Simulation summary

Formula; Symmetry; System; Theory; Remark; Result
GaAl₇N₈; Cm; aluminum-site barium, atomically ordered alloy, substitution at the 2a Wyckoff site, 4 neighbouring N atoms, average site–N distance 1.90 Å; r2SCAN with HSE06 band edges + a polaron self-interaction correction; "the host's gap may be too narrow; this method missed its lab check"; "(0/-) charge transition level above the VBM 1.89 eV; (0/-) charge transition level below the CBM 3.34 eV"
oxygen interstitial defect in a-Ga-Zn-O, Ga/Zn = 1/2; -; site hosting a peroxide anion at net defect charge 0, cation–O distances 1.86 Å (Ga) and 2.09 Å (Zn) for one atom, 1.91 and 2.12 Å (both Zn) for the other; HSE06 (relaxed in HSE06); "a learned potential made the glass; not checked against measurements, and a related check on crystals missed; one site in one model"; (0/2-) charge transition level above the VBM 1.41 eV